DFT results

1. monoclinic hafnia, Ag_{Hf} defect, net spin 1 μB at charge -2 and 0 μB at charge -3: HSE06 (remark: such values missed their lab check) relaxation energy (charge -2, from the geometry of charge -3) 1.11 eV, Huang Rhys factor (charge -2, from the geometry of charge -3) 46, effective phonon energy (charge -2, along the -2/-3 configuration coordinate) 19 meV, relaxation energy (charge -3, from the geometry of charge -2) 1.27 eV, Huang Rhys factor (charge -3, from the geometry of charge -2) 54, effective phonon energy (charge -3, along the -2/-3 configuration coordinate) 19 meV
2. silicon, C_{Si}-As_{Si} pair, net spin 0 μB at charge +1 and 1 μB at charge 0: HISS (remark: the pair isn't bound at some charges; such values missed their lab check) relaxation energy (charge +1, from the geometry of charge 0) 0.83 eV, Huang Rhys factor (charge +1, from the geometry of charge 0) 22, effective phonon energy (charge +1, along the +1/0 configuration coordinate) 38 meV, effective phonon energy (charge 0, along the +1/0 configuration coordinate) 23 meV
3. gallium nitride, Auᵢ defect, net spin 0 μB at charge +1 and 1 μB at charge 0, in a metastable form at charge +1: HISS (remark: from an extrapolated curve; such values missed their lab check) relaxation energy (charge 0, from the geometry of charge +1) 1.30 eV, Huang Rhys factor (charge 0, from the geometry of charge +1) 54
4. low quartz (silica), Siᵢ defect, net spin 0 μB at charge +4 and 1 μB at charge +3, in a metastable form at charge +3: HISS (remark: one charge is never the lowest (negative U); an unsure charge correction; such values missed their lab check) relaxation energy (charge +4, from the geometry of charge +3) 3.74 eV
5. β-Ga2O3 (C2/m), vacancy of O, on the O site with 3 Ga neighbours at a mean 1.91 Å, net spin 1 μB at charge +1 and 0 μB at charge 0, in a metastable form at charge 0: r2SCAN (remark: one charge is never the lowest (negative U); such values missed their lab check) relaxation energy (charge +1, from the geometry of charge 0) 1.24 eV, Huang Rhys factor (charge +1, from the geometry of charge 0) 45, effective phonon energy (charge +1, along the +1/0 configuration coordinate) 23 meV, relaxation energy (charge 0, from the geometry of charge +1) 1.09 eV, Huang Rhys factor (charge 0, from the geometry of charge +1) 37, effective phonon energy (charge 0, along the +1/0 configuration coordinate) 24 meV
6. β-silicon nitride, Nb_{Si} defect, net spin 0 μB at charge -3 and 1 μB at charge -4, in a metastable form at charge -3: r2SCAN (remark: one charge is never the lowest (negative U); an unsure charge correction; such values missed their lab check) relaxation energy (charge -3, from the geometry of charge -4) 0.74 eV, Huang Rhys factor (charge -3, from the geometry of charge -4) 14, effective phonon energy (charge -3, along the -3/-4 configuration coordinate) 42 meV, relaxation energy (charge -4, from the geometry of charge -3) 0.73 eV, Huang Rhys factor (charge -4, from the geometry of charge -3) 14, effective phonon energy (charge -4, along the -3/-4 configuration coordinate) 42 meV
7. 4H-silicon carbide, Cd_{Si} defect, on the hexagonal site of Si, net spin 1 μB at charge -1 and 0 μB at charge -2: HSE06 (remark: such values missed their lab check) relaxation energy (charge -1, from the geometry of charge -2) 0.30 eV, Huang Rhys factor (charge -1, from the geometry of charge -2) 4.5, effective phonon energy (charge -1, along the -1/-2 configuration coordinate) 55 meV, relaxation energy (charge -2, from the geometry of charge -1) 0.33 eV, Huang Rhys factor (charge -2, from the geometry of charge -1) 4.8, effective phonon energy (charge -2, along the -1/-2 configuration coordinate) 60 meV
8. InGaZnO4 (P2/m), interstitial F next to interstitial H, with its cations ordered, net spin 2 μB at charge +2 and 1 μB at charge +1: HSE06 (remark: the same atoms are lower as another defect; from an extrapolated curve; such values missed their lab check) relaxation energy (charge +2, from the geometry of charge +1) 1.04 eV, Huang Rhys factor (charge +2, from the geometry of charge +1) 33
9. wurtzite AlN (P63mc), Ge on Al's site, net spin 0 μB at charge +1 and 1 μB at charge 0: DD-r²SCAN (remark: one charge is never the lowest (negative U); such values missed their lab check) relaxation energy (charge +1, from the geometry of charge 0) 1.67 eV, Huang Rhys factor (charge +1, from the geometry of charge 0) 33, effective phonon energy (charge +1, along the +1/0 configuration coordinate) 47 meV, effective phonon energy (charge 0, along the +1/0 configuration coordinate) 44 meV, emission width at 0 K (hole capture at charge 0) 0.69 eV
10. sapphire (aluminum oxide), Coᵢ defect, net spin 2 μB at charge +1 and 1 μB at charge 0: DD-r²SCAN (remark: one charge is never the lowest (negative U); such values missed their lab check) relaxation energy (charge +1, from the geometry of charge 0) 2.72 eV, Huang Rhys factor (charge +1, from the geometry of charge 0) 68, effective phonon energy (charge +1, along the +1/0 configuration coordinate) 36 meV, effective phonon energy (charge 0, along the +1/0 configuration coordinate) 31 meV, emission width at 0 K (hole capture at charge 0) 0.73 eV
11. monoclinic zirconium dioxide, Ru_{Zr} defect, net spin 3 μB at charge +1 and 2 μB at charge 0: HSE06 (remark: such values missed their lab check) relaxation energy (charge +1, from the geometry of charge 0) 0.81 eV, Huang Rhys factor (charge +1, from the geometry of charge 0) 15, effective phonon energy (charge +1, along the +1/0 configuration coordinate) 45 meV, relaxation energy (charge 0, from the geometry of charge +1) 0.85 eV, Huang Rhys factor (charge 0, from the geometry of charge +1) 16, effective phonon energy (charge 0, along the +1/0 configuration coordinate) 46 meV
12. gallium arsenide, Irᵢ defect, net spin 1 μB at charge +2 and 2 μB at charge +1: r2SCAN (remark: the spin is unsure; such values missed their lab check) relaxation energy (charge +2, from the geometry of charge +1) 0.08 eV, Huang Rhys factor (charge +2, from the geometry of charge +1) 5.6, effective phonon energy (charge +2, along the +2/+1 configuration coordinate) 13 meV, relaxation energy (charge +1, from the geometry of charge +2) 0.09 eV, Huang Rhys factor (charge +1, from the geometry of charge +2) 5.8, effective phonon energy (charge +1, along the +2/+1 configuration coordinate) 14 meV
13. ordered Hf₀.₅Zr₀.₅O₂ (Pc, #7), W_{Hf} defect, net spin 2 μB at charge 0 and 3 μB at charge -1: HISS (remark: from an extrapolated curve; such values missed their lab check) relaxation energy (charge -1, from the geometry of charge 0) 1.47 eV, Huang Rhys factor (charge -1, from the geometry of charge 0) 54
14. CuAu-I ordered In₀.₅Ga₀.₅As (P4̄m2, #115), Nb_{Ga} defect, net spin 1 μB at charge +1 and 2 μB at charge 0: HSE06 (remark: such values missed their lab check) relaxation energy (charge +1, from the geometry of charge 0) 0.12 eV, Huang Rhys factor (charge +1, from the geometry of charge 0) 5.5, effective phonon energy (charge +1, along the +1/0 configuration coordinate) 20 meV, relaxation energy (charge 0, from the geometry of charge +1) 0.12 eV, Huang Rhys factor (charge 0, from the geometry of charge +1) 5.5, effective phonon energy (charge 0, along the +1/0 configuration coordinate) 20 meV